Calculated properties

compound  system  functional  remark  result
amorphous InGaZnO4  In atom (neighbours O at 2.12, 2.26 and 2.49 Å; H at 1.88 Å; nearest metal Ga at 2.87 Å; 1.88 Å from the defect) with the most spin in its sphere at an O vacancy with one H 2.7 Å away (charge 0; as H on metal; the missing O was bonded to 1 In, 1 Ga and 1 Zn; the metals nearest to the vacant site are In at 2.0 Å, Zn at 2.1 Å, Zn at 2.3 Å, Zn at 3.1 Å and In at 3.2 Å)  HSE06 on r²SCAN geometries  not checked against measurements; a learned potential made the glass; the structure isn't a minimum in HSE06; it may ionize in a larger cell; this method's Ga and In couplings were 30 to 70% too small in two measured radicals; the isotropic part lacks core polarization; this form is never the stable one in HSE06  ¹¹⁵In Fermi contact hyperfine coupling 5292 MHz; smallest-magnitude principal value of the ¹¹⁵In hyperfine tensor 5220 MHz; ¹¹⁵In hyperfine coupling tensor principal component (intermediate in magnitude) 5227 MHz; principal hyperfine parameter A_ii of ¹¹⁵In (largest in magnitude) 5427 MHz
single-atom F adsorbate on free-standing puckered GeSe monolayer  -  HSE06 hybrid DFT  one charge is never the lowest in HSE06 (negative U); such values missed their lab check  trap level E_t − E_v (+/0) 0.87 eV; trap depth E_c − E_t (+/0) 1.04 eV; defect level ε(+1/0) with respect to the vacuum level -4.25 eV; trap level E_t − E_v (0/-) 0.54 eV; trap depth E_c − E_t (0/-) 1.37 eV; defect level ε(0/-1) with respect to the vacuum level -4.58 eV